First-principles data

Crystal & Symmetry & System & Method & Remark & Result \\
\hline
rock-salt BaO & - & - & revTPSS & - & directional harmonic mean hole mass ⟨1/m_h*⟩⁻¹ 1.045 m_0 \\
orthorhombic MgZnSSe & Pmm2 & uniaxially strained by -1% along [001] & DFT-PBE & - & directional harmonic mean hole mass ⟨1/m_h*⟩⁻¹ 0.444 m_0; E_strain 0.303 meV atom⁻¹; σ_uniaxial (tensile > 0) -0.383 GPa \\
NZP-type CaTi4P6O24 & - & - & PW91 & doubtful & directional harmonic mean hole mass ⟨1/m_h*⟩⁻¹ 5.958 m_0 \\
SnGeP2 & R3m & - & PBE+D3(BJ) & doubtful & directional harmonic mean hole mass ⟨1/m_h*⟩⁻¹ 0.314 m_0 \\
tetragonal Pb2HfTiO6 & P4mm & -1.5% isotropic strain within the (100) plane & AM05 & - & directional harmonic mean hole mass ⟨1/m_h*⟩⁻¹ 0.532 m_0 \\
Hf2ZrSe6 & - & free-standing 2D crystal, biaxial in-plane strain ε = +1.5% & DFT-PBE & - & directional harmonic mean hole mass ⟨1/m_h*⟩⁻¹ 0.161 m_0 \\
monoclinic Zn2SeTe & Pm & -0.75% isotropic strain within the (001) plane & DFT-PBEsol & - & directional harmonic mean hole mass ⟨1/m_h*⟩⁻¹ 0.198 m_0; E_strain 1.267 meV atom⁻¹; mean in-plane stress σ_∥ (positive = tensile) -0.888 GPa \\
Si2GeO6 & C222 & +1.2% biaxial strain in the (100) plane & DFT-PBEsol & doubtful & directional harmonic mean hole mass ⟨1/m_h*⟩⁻¹ 2.711 m_0 \\
orthorhombic Zr2O3S & Pmm2 & - & DFT-PBE & doubtful & directional harmonic mean hole mass ⟨1/m_h*⟩⁻¹ 1.280 m_0 \\
monoclinic MgCdZn2O4 & Pm & +1.6% isotropic strain within the (001) plane & DFT (LDA) & - & directional harmonic mean hole mass ⟨1/m_h*⟩⁻¹ 0.413 m_0 \\
orthorhombic Pb2STe & Pmm2 & +3% isotropic strain within the (100) plane & DFT-r2SCAN & - & directional harmonic mean hole mass ⟨1/m_h*⟩⁻¹ 0.151 m_0; E_strain 11.63 meV atom⁻¹; mean in-plane stress σ_∥ (positive = tensile) 1.866 GPa \\
monoclinic GeZr2O6 & C2 & uniaxially strained by +1.5% along [001] & DFT-PBE & doubtful & directional harmonic mean hole mass ⟨1/m_h*⟩⁻¹ 3.906 m_0 \\